Computed values

According to r2SCAN meta-GGA, a neutral zinc-site vacancy (site 2 of 4) in 8H-ZnS (48-atom cell) (remark: doubtful: the moment doesn't fit the electron count, so bands are partly filled on this k-mesh) has a total spin magnetic moment of the cell of 1.58 Bohr magnetons and a highest spin moment of any atom of 0.212 Bohr magnetons. At the CHGNet 0.3.0 (machine-learned potential) level, Ag1 Na1 O6 Ti1 W1 in R3, rhombohedral shows a compression modulus of 100 GPa. According to PBE+D3(BJ), a two-dimensional crystal of epsilon-InSe in P-6m2, hexagonal (2 layers) has an IP of 5.64 eV. At the DFT (PBEsol) level, the (0001) surface of lonsdaleite (C) in P63/mmc (8.3 Å film, hydrogen-capped) shows an electron affinity of 0.82 eV. According to DFT (PBE), the (001) facet of CrB-type CaSi (11.7 Å film) has an E_vac − EF of 3.33 eV. According to rSCAN, a silicon-for-gallium substitution (site 2 of 3) in As1 Ga3 P2 in P2₁, monoclinic (1 in 12) (remark: doubtful: it includes the strain energy of another functional's geometry) has a substitutional energy of 1.51 eV. At the PBE+D3(BJ) level, a two-dimensional crystal of Co1 O1 S1 in P3m1, trigonal (2 layers) (remark: doubtful) shows an E_vac − EF of 5.51 eV. At the r2SCAN meta-GGA level, neutral tungsten on the magnesium site in double perovskite Sr₂MgWO₆ in I4/m, tetragonal (40-atom cell, from the pure elements) (remark: doubtful) shows a formation energy of 4.46 eV. According to DFT-LDA, the (010) surface of ZrTiSi2 in P21/m (7.4 Å film) has an E_vac − EF of 3.97 eV. At the DFT-LDA level, Bi2 Ge1 Te4 in R-3m, rhombohedral shows a reciprocal of the direction-averaged inverse hole effective mass of 0.050 mₑ. According to DFT (PBEsol), the (110) facet of thortveitite-type In₂Ge₂O₇ (5.3 Å film) (remark: doubtful: it includes the strain energy of another functional's geometry) has a surface energy of 1.11 J/m2. At the r2SCAN meta-GGA level, a neutral nickel-site vacancy (site 1 of 2) in Co1 Ni3 Si8 in Cmmm, orthorhombic (24-atom cell) shows a density of electronic states g(E) within roughly 0.4 eV on either side of the Fermi level of 0.225 states/eV per atom. According to DFT (PBEsol), the (11-20) surface of Si3Ge2Sn in P3m1 (4.0 Å film, hydrogen-capped) has an excess energy per unit surface area vs. the bulk and free H₂ molecules of 0.209 J/m2. According to r2SCAN+D3(BJ), Nb1 S2 Se2 W1 in Pm, monoclinic has a density of electronic states g(E) within roughly 0.4 eV on either side of the Fermi level of 0.433 states/eV per atom. At the DFT (PBEsol) level, AlZr2NbO8 in I-4 shows a formation energy of -3.22 eV/atom. At the DFT (PBE) level, Cr3 Ge1 Na3 O8 in P2/m, monoclinic shows a highest spin moment of any atom of 3.018 Bohr magnetons.